Computed values

According to r2SCAN+rVV10, Ca3PF3 (Pm-3m, no. 221) has a theoretical density of 2.39 g/cm3, an energy above the lowest-energy combination of other phases of 369 meV per atom and a cohesive energy of 4.71 eV atom⁻¹.
At the PBE level, Th3P4-type Pa3As4 shows a theoretical density of 10.48 g/cm3, an energy above the lowest-energy combination of other phases of -32 meV per atom, a cohesive energy of 5.72 eV atom⁻¹ and an electronic DOS g(E_F) of 1.81 per eV per atom.
According to r2SCAN+rVV10, B2 ZnZr has a theoretical density of 7.16 g/cm3, an energy above the lowest-energy combination of other phases of -29 meV per atom, a cohesive energy of 4.16 eV atom⁻¹ and an electronic DOS g(E_F) of 0.15 per eV per atom.
According to r2SCAN, In4NiK (P4/nbm, no. 125) has a theoretical density of 5.48 g/cm3, a cohesive energy of 2.62 eV atom⁻¹ and an electronic DOS g(E_F) of 0.46 per eV per atom.